transition-state theory on r2SCAN+rVV10 (no better than guessing on published processes) predicts that the initial uptake of Hf(NO3)4 after the inhibitor acetylacetone (enol) (100 Pa; a full layer wherever it stays) on pristine W(110) compared to a-SiO2 with a surface OH density of 4.1 per nm² (precursor gas at 10 Pa) (remark: this method missed its lab check on sticking probabilities; first steps on ideal surfaces, not a film's selectivity; one patch of a glass that a learned potential made; the slab has a lower form; this approach missed its lab check on selectivity; uptake on W(110) may be too high) has a lg of the substrate-to-substrate uptake rate ratio, W(110) divided by SiO2, T = 250 °C of 2.6 and a lg of the substrate-to-substrate uptake rate ratio, W(110) divided by SiO2, T = 350 °C of 3.2.